| Crystal | Space group | System | Functional | Remark | Result | experiment |
|---|---|---|---|---|---|---|
| monoclinic Cd$_2$PbSe$_3$SrTe | Pm | - | PET-OMAD-S (machine-learned potential) | - | volume 30.9 Å³/atom | - |
| NiBi2 | C2/m | at 1 GPa | r2SCAN | - | volume 23.6 Å³/atom | - |
| thortveitite-type O$_7$P$_2$Zn$_2$ | - | - | HISS | without LO-TO splitting | highest zone-center phonon 1178 cm-1 | - |
| zinc-blende InP | F-43m | +1.8% shear strain between [001] and [110] | r2SCAN+D3(BJ) | - | calculated smallest direct gap 1.030 eV | unstrained InP (F-43m): band gap 1.42 eV |
| triclinic Bi$_2$S$_6$SbSc | P1 | +2.4% strain along the [001] axis, no transverse cell relaxation | r2SCAN | - | static dielectric constant 29.3 | - |
| Ca3Si5 | P-62m | - | PBEsol | - | bulk modulus 50 GPa | - |
| KGeAs | R3m | - | PBEsol | - | bulk modulus 34 GPa | - |
| tetragonal BeGeSb$_2$ | I$\bar{4}$2d | - | HSE06 | - | volume 25.2 Å³/atom | - |
| HfZnAl2 | I4/mmm | on the lattice of TaZnAl2 | rSCAN | - | calculated band gap 0.00 eV | - |
| tetragonal K$_2$O$_2$Zn | I4/mmm | - | PBEsol | - | static dielectric constant 6.5 | - |
| tetragonal AgInSiTe$_4$ | I$\bar{4}$ | - | PBEsol | without LO-TO splitting | highest zone-center phonon 349 cm-1 | - |
| hexagonal diamond Si | P63/mmc | +4.5% shear strain between [1-100] and [0001] | SCC-DFTB (tight binding) | - | calculated smallest direct gap 1.105 eV | unstrained Si (diamond, Fd-3m): smallest direct gap 3.4 eV (approximate) |
| tetragonal AgPd$_2$Pt | P4/mmm | - | r2SCAN | - | resistivity at 300 K 7.3 μΩ cm | - |
| monoclinic Al$_3$AsInP$_3$ | Pm | fixed GaAl$_3$P$_3$As cell | evGW0@r2SCAN | - | calculated smallest direct gap 2.587 eV | - |
| monoclinic F$_2$SeTeY$_2$ | C2/m | - | r2SCAN | - | density 5.127 g/cm³; mean distance to the nearest neighbour 2.635 Å; lattice constant a 18.96 Å; lattice constant b 4.099 Å; lattice constant c 7.107 Å; β of the conventional cell 97.74 ° | - |
| tetragonal Mo$_2$NbRu$_4$Si$_5$ | I4/mmm | - | HSE06 | - | calculated band gap 0.00 eV | - |
| trigonal HfN$_3$TiW | P$\bar{3}$m1 | - | PBEsol | - | density of states within about 0.4 eV of the Fermi level 0.444 states/eV per atom; shear modulus (Hill average) 137.5 GPa; Young's modulus (Hill average) 360.3 GPa; elastic constant C11 475.7 GPa; elastic constant C12 201.3 GPa; elastic constant C13 262.3 GPa | - |
| trigonal Cl$_2$Mg$_2$S | P$\bar{3}$m1 | - | PET-OMAD-S+D3(BJ) (machine-learned potential) | - | formation energy -1.86 eV/atom | - |
| InGa3N4 | R3m | +0.75% shear strain between [1-100] and [11-20] | PBEsol | - | lowest optical phonon at the zone centre (negative if imaginary) 73.77 cm⁻¹ | - |
| In4BSb5 | Imm2 | +0.5% biaxial strain in the (001) plane | r2SCAN | - | volume 31.4 Å³/atom | - |
| tetragonal GeHf$_3$O$_8$ | I$\bar{4}$2m | - | r2SCAN | - | highest zone-centre vibration of the computed cell 771.0 cm⁻¹ | - |
| rhombohedral NiO$_3$Pb | R$\bar{3}$ | - | r2SCAN | doubtful: two programs disagree under PBEsol | lattice constant c 21.98 Å | - |
| rhombohedral Hg$_5$Mg$_2$Te$_7$ | R3m | - | HSE06 | - | electron effective mass 0.04 m_e | - |
| orthorhombic Bi$_2$O$_6$Se | Ccce | - | MACE-MPA-0 (machine-learned potential) | - | volume 14.4 Å³/atom | - |
| Ga3AlNAs3 | P3m1 | - | optB88-vdW | - | density of states within about 0.2 eV of the Fermi level 0.091 states/eV per atom | - |
| Cs2Na2ZrS3Se | P1 | - | SCAN | doubtful: it includes the strain energy of another functional's geometry | formation energy -1.55 eV/atom | - |
| hexagonal C$_2$Mo$_4$PSi | P$\bar{6}$m2 | - | SCAN | doubtful: it includes the strain energy of another functional's geometry | formation energy -0.10 eV/atom | - |
| monoclinic CrNb$_6$ | C2/m | +1% [100] uniaxial strain | PBEsol | - | lowest optical phonon at the zone centre (negative if imaginary) 96.43 cm⁻¹ | - |
| monoclinic Si$_5$Sn | C2/m | - | GFN1-xTB (tight binding) | - | bulk modulus 82 GPa | - |
| TiSnS4 | P2221 | - | PBEsol | - | bulk modulus 14 GPa | - |
| orthorhombic Al$_5$As$_2$P$_2$Sb | Imm2 | under 2 GPa | HSE06 | - | calculated smallest direct gap 1.631 eV | - |
| hexagonal AsNb$_3$P$_2$ | P$\bar{6}$m2 | - | r2SCAN+SOC | - | density of states within about 0.2 eV of the Fermi level 0.219 states/eV per atom | - |